Computed values

* tetragonal GeTe3 [P4/mmm]: MS-PBEl enthalpy of formation 0.03 eV per atom
* tetragonal NiTa2S6 [P42/mnm]: HSE12 volume 19.4 Å3/atom
* NiAs-type AlP [P63/mmc], at 4 GPa: GFN1-xTB (tight binding) (remark: without LO-TO splitting) highest-frequency Γ mode without LO–TO splitting 288 cm-1
* triclinic MgGaAlSeS2Te [P1]: PET-OMat-S+D3(BJ) (machine-learned potential) enthalpy of formation -0.89 eV per atom